First-principles data

hafnium titanate (HfTiO4) (space group P21), (001) face, 10.2 Å slab by DFT (PBE) => calculated minimum direct band gap 2.785 eV
Li2F (space group P-3m1), (11-20) surface, 5.8 Å film by DFT (PBE) => N(E) within ~0.2 eV of E_F 0.159 states/eV per atom
MoSeTe (space group P-3m1), isolated sheet, N = 3 layers by RPBE (remark: doubtful) => electron affinity 4.29 eV
MgZn2HgTe4 (space group I-42m) by SevenNet-l3i5 (machine-learned potential) => elastic stiffness coefficient c44 22.40 GPa, maximum zone-centre vibrational frequency of the computational cell 245.7 1/cm, mixing energy relative to MgZn3Te4 and MgHg3Te4 in the I-42m structure 6.036 meV/atom